Computed values

* WGa9 (P4/nmm): DFT (r2SCAN) energy of formation 0.0 eV/atom
* Nd₂Tb₄O₈(O₂) (No. 14): DFT (r2SCAN) energy of formation -3.5 eV/atom
* Hf2C (Fd-3m): DFT (r2SCAN) energy of formation -0.8 eV/atom
* Cu₂CdO₂ (No. 116): r2SCAN+rVV10 energy of formation -0.7 eV/atom
* LaNbSe₄ (No. 14): r2SCAN+rVV10 energy of formation -1.4 eV/atom
* AlSnN (No. 164): r2SCAN+rVV10 energy of formation -0.6 eV/atom
* Ti₆N₅ (No. 12): DFT (r2SCAN) energy of formation -1.9 eV/atom
* Ga2Sn2O5 (Pbcn): r2SCAN+rVV10 energy of formation -1.8 eV/atom
* K₃SmSb₂ (No. 122): HSEsol energy of formation -0.7 eV/atom
* AgCuFeCrO₄ (No. 25): r2SCAN+U energy of formation -1.5 eV/atom
* AcFeNi₂ (No. 166): DFT (PBEsol) energy of formation -0.1 eV/atom
* KNa2Sc2TiSe6 (P-3m1): DFT (r2SCAN) energy of formation -1.7 eV/atom
* Mg₂MnVO₄ (No. 10): DFT (r2SCAN) energy of formation -2.5 eV/atom
* MnIr2O5 (C2/m): r2SCAN+U energy of formation -1.3 eV/atom
* Cu₂AsF (No. 63): r2SCAN+rVV10 energy of formation -0.5 eV/atom
* RbScCl₃ (No. 194): HSEsol energy of formation -2.2 eV/atom
* Re₄MnSi₂ (No. 67), no spin: DFT (r2SCAN) energy of formation -0.1 eV/atom
* NaBC₂O₆ (No. 122): hybrid DFT (HSE06) energy of formation -1.7 eV/atom
* NiSn2Te3 (Cm): r2SCAN+rVV10 energy of formation -0.2 eV/atom
* AlGe5 (Cmmm): DFT (r2SCAN) energy of formation 0.0 eV/atom
* CrSnSeO₄ (No. 4): r2SCAN+U+rVV10 energy of formation -1.7 eV/atom
* Y₃AlSb₄ (No. 31): r2SCAN+rVV10 energy of formation -1.1 eV/atom
* NdTi₅Sb (No. 160): DFT (r2SCAN) energy of formation -0.2 eV/atom
* Ta4W (I4/m): DFT (r2SCAN) energy of formation -0.1 eV/atom
* Mn₂AlGe₂ (No. 64): DFT (r2SCAN) energy of formation -0.1 eV/atom
* AuGeNbO5 (P-3): DFT (r2SCAN) energy of formation -1.9 eV/atom
* ZrVSbO₇ (No. 9): r2SCAN+rVV10 energy of formation -2.5 eV/atom
* AlGe2N3 (Pnma): DFT (r2SCAN) energy of formation -0.4 eV/atom
* Ag2ZnSnS3 (P1): r2SCAN+rVV10 energy of formation -0.4 eV/atom
* AgAu2BiO (P-1): r2SCAN+rVV10 energy of formation -0.4 eV/atom
* B2S3 (Cc): DFT (r2SCAN) energy of formation -0.5 eV/atom; vs experimental value: B2S3 (phase not stated): formation enthalpy -238 kJ/mol (298 K)
* Ca₃Y₂P₄ (No. 63): DFT (r2SCAN) energy of formation -1.5 eV/atom